Cs₄Ge₂Cl₄IBr₃ (Amm2)
functional: GGA-PBEsol
remark: doubtful: the k-mesh, or the interpolation on it, may be too coarse
strong-absorption onset (α = 10 μm⁻¹): 1.776 eV
reflectance at 589 nm: 14.55 %
index of refraction n for 589 nm light: 1.912
extinction coefficient at 589 nm: 0.685

yttrium sulfide Y₂S₃ (Fddd)
functional: r²SCAN
strong-absorption onset (α = 10 μm⁻¹): 3.049 eV
reflectance at 589 nm: 19.95 %
index of refraction n for 589 nm light: 2.614
extinction coefficient at 589 nm: 0.000
index of refraction n for 193 nm light: 2.254
extinction coefficient at 193 nm: 1.553
experimental value: Y2S3 (P21/m): refractive index = 2.61 (at 589 nm, only one index listed)

Mg2Ge5ZnO8 (P4mm), at 1 GPa
functional: B3LYP
strong-absorption onset (α = 10 μm⁻¹): 4.218 eV
reflectance at 589 nm: 15.32 %
index of refraction n for 589 nm light: 2.287
extinction coefficient at 589 nm: 0.000
index of refraction n for 193 nm light: 2.524
extinction coefficient at 193 nm: 1.350

stannite Cu₂ZnSiS₄ (I4̄2m), (110)-plane biaxial strain: +1.6%
functional: LDA
strong-absorption onset (α = 10 μm⁻¹): 2.502 eV
reflectance at 589 nm: 28.20 %
index of refraction n for 589 nm light: 3.243
extinction coefficient at 589 nm: 0.255
index of refraction n for 193 nm light: 2.487
extinction coefficient at 193 nm: 2.016

hafnium zirconium molybdenum oxide HfZrMo₄O₁₆ (C2), +1% biaxial (001) strain at constant perpendicular cell length
functional: GW (G0W0@r2SCAN)
strong-absorption onset (α = 10 μm⁻¹): 4.960 eV
reflectance at 589 nm: 14.03 %
index of refraction n for 589 nm light: 2.198
extinction coefficient at 589 nm: 0.000
index of refraction n for 193 nm light: 2.632
extinction coefficient at 193 nm: 1.472

CuAgSiSSe₂ (P2₁)
functional: SOGGA11-X
strong-absorption onset (α = 10 μm⁻¹): 4.600 eV
reflectance at 589 nm: 17.44 %
index of refraction n for 589 nm light: 2.434
extinction coefficient at 589 nm: 0.000
index of refraction n for 193 nm light: 2.964
extinction coefficient at 193 nm: 1.434

CS₂ (Cmce), (001)-plane biaxial strain: -1.6%
functional: CAM-B3LYP
strong-absorption onset (α = 10 μm⁻¹): 7.146 eV
reflectance at 589 nm: 8.736 %
index of refraction n for 589 nm light: 1.839
extinction coefficient at 589 nm: 0.000
index of refraction n for 193 nm light: 2.477
extinction coefficient at 193 nm: 0.000

KAlSiO4 (I-4), -1.5% biaxial strain in the (001) plane
functional: mBEEF
strong-absorption onset (α = 10 μm⁻¹): 7.418 eV
reflectance at 589 nm: 4.077 %
index of refraction n for 589 nm light: 1.506
extinction coefficient at 589 nm: 0.000
index of refraction n for 193 nm light: 1.677
extinction coefficient at 193 nm: 0.004
experimental value: unstrained KAlSiO4 (kaliophilite): refractive index = 1.532 (at 589 nm)

K₂Al₂Se₃S (Pm), at the lattice parameters of Rb₂Al₂Se₃S
functional: HSE
strong-absorption onset (α = 10 μm⁻¹): 4.733 eV
reflectance at 589 nm: 11.15 %
index of refraction n for 589 nm light: 2.003
extinction coefficient at 589 nm: 0.000
index of refraction n for 193 nm light: 2.559
extinction coefficient at 193 nm: 1.252

molybdenum sulfide MoS₂ (P6̄m2)
functional: HSE06+D3(BJ)
strong-absorption onset (α = 10 μm⁻¹): 2.300 eV
reflectance at 589 nm: 37.52 %
index of refraction n for 589 nm light: 4.160
index of refraction n for 193 nm light: 2.299
extinction coefficient at 193 nm: 2.726
experimental value: MoS2 (molybdenite, P63/mmc): refractive index = 4.7 (at 589.3 nm)

calcium bismuth oxide Ca₅Bi₂O₂ (P4/mmm), +3.6% biaxial (001) strain at constant perpendicular cell length
functional: r²SCAN
strong-absorption onset (α = 10 μm⁻¹): 1.881 eV
reflectance at 589 nm: 31.16 %
index of refraction n for 589 nm light: 3.342
extinction coefficient at 589 nm: 0.752
index of refraction n for 193 nm light: 1.025
extinction coefficient at 193 nm: 1.703

Al3B3N3SbP2 (P31m)
functional: HSE
strong-absorption onset (α = 10 μm⁻¹): 3.344 eV
reflectance at 589 nm: 22.81 %
index of refraction n for 589 nm light: 2.827
extinction coefficient at 589 nm: 0.049
index of refraction n for 193 nm light: 2.506
extinction coefficient at 193 nm: 1.638

epsilon-MoO₃, (001)-plane biaxial strain: -0.5%
functional: HSE
strong-absorption onset (α = 10 μm⁻¹): 4.292 eV
reflectance at 589 nm: 17.41 %
index of refraction n for 589 nm light: 2.432
extinction coefficient at 589 nm: 0.000
index of refraction n for 193 nm light: 1.876
extinction coefficient at 193 nm: 1.795
experimental value: unstrained MoO3 (Pnma): refractive index = 2.3

SnGeO₂ (Pc), (010)-plane biaxial strain: +0.5%
functional: DD-RSH-CAM
strong-absorption onset (α = 10 μm⁻¹): 3.928 eV
reflectance at 589 nm: 17.48 %
index of refraction n for 589 nm light: 2.437
extinction coefficient at 589 nm: 0.000
index of refraction n for 193 nm light: 1.750
extinction coefficient at 193 nm: 1.218

Li₂CdSiS₂Se₂ (Cc)
functional: GGA-PBEsol
strong-absorption onset (α = 10 μm⁻¹): 3.115 eV
reflectance at 589 nm: 20.89 %
index of refraction n for 589 nm light: 2.684
extinction coefficient at 589 nm: 0.014
index of refraction n for 193 nm light: 2.502
extinction coefficient at 193 nm: 1.462

Cu₃AgZn₂Si₂Te₈ (C2), (010)-plane biaxial strain: +0.5%
functional: HSE
strong-absorption onset (α = 10 μm⁻¹): 1.842 eV
reflectance at 589 nm: 32.16 %
index of refraction n for 589 nm light: 3.436
extinction coefficient at 589 nm: 0.762
index of refraction n for 193 nm light: 1.999
extinction coefficient at 193 nm: 2.247

Sb₂S₃ (P2₁/m)
functional: r2SCAN+D4
strong-absorption onset (α = 10 μm⁻¹): 1.603 eV
reflectance at 589 nm: 47.07 %
index of refraction n for 589 nm light: 4.545
extinction coefficient at 589 nm: 1.898
index of refraction n for 193 nm light: 1.285
extinction coefficient at 193 nm: 1.943
experimental value: Sb2S3 (Pnma): refractive index = 3.308 (at 1550 nm, crystalline state, ellipsometry)

SiS₂ (I4/mcm)
functional: M05
strong-absorption onset (α = 10 μm⁻¹): 6.067 eV
reflectance at 589 nm: 11.11 %
index of refraction n for 589 nm light: 2.000
extinction coefficient at 589 nm: 0.000
index of refraction n for 193 nm light: 2.694
extinction coefficient at 193 nm: 0.323

Rb₂TeO₂F₄ (I4/m), [100] axis strained uniaxially by -0.75%
functional: evGW@r2SCAN
strong-absorption onset (α = 10 μm⁻¹): 9.420 eV
reflectance at 589 nm: 2.883 %
index of refraction n for 589 nm light: 1.409
extinction coefficient at 589 nm: 0.000
index of refraction n for 193 nm light: 1.468
extinction coefficient at 193 nm: 0.000

Hf₄ZrTiN₄O₆ (Cm)
functional: r²SCAN
strong-absorption onset (α = 10 μm⁻¹): 2.944 eV
reflectance at 589 nm: 18.79 %
index of refraction n for 589 nm light: 2.530
extinction coefficient at 589 nm: 0.000
index of refraction n for 193 nm light: 2.479
extinction coefficient at 193 nm: 1.087

MgGa₂GeO₆ (R3̄)
functional: TASK
strong-absorption onset (α = 10 μm⁻¹): 6.377 eV
reflectance at 589 nm: 7.159 %
index of refraction n for 589 nm light: 1.731
extinction coefficient at 589 nm: 0.000
index of refraction n for 193 nm light: 2.023
extinction coefficient at 193 nm: 0.161

In₄GaB₂P₇ (Imm2), (010)-plane biaxial strain: +3%
functional: mTASK
strong-absorption onset (α = 10 μm⁻¹): 2.780 eV
reflectance at 589 nm: 28.58 %
index of refraction n for 589 nm light: 3.292
extinction coefficient at 589 nm: 0.123
index of refraction n for 193 nm light: 2.133
extinction coefficient at 193 nm: 2.563

Pb₄MgSeTe₄ (I4/mmm)
functional: B3LYP
strong-absorption onset (α = 10 μm⁻¹): 2.130 eV
reflectance at 589 nm: 48.71 %
index of refraction n for 589 nm light: 5.594
extinction coefficient at 589 nm: 0.385
index of refraction n for 193 nm light: 1.171
extinction coefficient at 193 nm: 1.556

Kr (Fm-3m), at 4 GPa
functional: rVV10
strong-absorption onset (α = 10 μm⁻¹): 8.000 eV
reflectance at 589 nm: 6.469 %
index of refraction n for 589 nm light: 1.682
extinction coefficient at 589 nm: 0.000
index of refraction n for 193 nm light: 1.900
extinction coefficient at 193 nm: 0.000
experimental value: Kr (solid, Fm-3m) at ambient pressure: refractive index = 1.367 (at 589 nm, 67 K)